| Crystal | Space group | Method | ΔH_f [eV/atom] | experimental value |
|---|---|---|---|---|
| YLaAs4 | Cc | r2SCAN+rVV10 | -1.18 | - |
| Al2Rh2Si | P-3m1 | r2SCAN | -0.84 | - |
| In4Sr | I4/m | PBEsol | -0.25 | - |
| Zn4SeS3 | P-43m | r2SCAN | -0.94 | - |
| Li3AlP2 | Ibam | r2SCAN | -0.86 | - |
| AlNCl4 | C2/m | rev-vdW-DF2 | -1.15 | - |
| Mg3HfPd4 | Im-3m | PBEsol | -0.66 | - |
| MgCs4Br6 | I4/mcm | r2SCAN | -1.94 | - |
| GaNb4ScSi2 | C2/m | r2SCAN | -0.64 | - |
| Lu3Si5H | P-62m | r2SCAN | -0.57 | - |
| TaSnS2 | P63/mmc | vdW-DF3-opt2 | -0.95 | - |
| YCs3F6 | I4/mmm | r2SCAN+rVV10 | -3.53 | - |
| Y2Se3 | Cmcm | r2SCAN+D4 | -2.17 | - |
| Re4V3Si | Im-3m | r2SCAN | -0.38 | - |
| Th3N4 | R-3m | r2SCAN | -1.84 | formation enthalpy = -309 kcal/mol, or -1.914 eV/atom (298 K) |
| NaNbO3 | P-1 | r2SCAN | -2.69 | NaNbO3 (rhombic, Pbcm): formation enthalpy = -1325 kJ/mol, or -2.747 eV/atom (298 K) |